NbO2Cl in No. 11
functional: r2SCAN+rVV10
remark: without LO-TO splitting
highest zone-center phonon: 833 cm-1

Ca3AsN in Pm-3m
functional: r2SCAN meta-GGA
remark: without LO-TO splitting
highest zone-center phonon: 368 cm-1